Calculated properties

We ran harmonic transition-state theory on RPBE//rev-vdW-DF2 on the reaction Rh(acac)(cod)* + O* → Rh(CH3C(O)CHC(CH2)O)(cod)* + OH* on Rh(100) (acac: acetylacetonate, cod: 1,5-cyclooctadiene) (remark: a bond is so stretched that an adsorbate may be little more than its pieces) and found that its base-10 logarithm of the per-site reverse rate constant in s⁻¹ at 300 °C and unit coverages is -0.3.
When the reaction Ru(C2H5)Cp(CO)2* → Ru(cyclo[CCHCHCHCH])(C2H5)(CO)2* + H* on Ru(10-15) is calculated with harmonic transition-state theory on RPBE//rev-vdW-DF2 (remark: an adsorbate's ring lies on the surface, and has nearly left its metal), the base-10 logarithm of the per-site reverse rate constant in s⁻¹ at 300 °C and unit coverages is -1.1.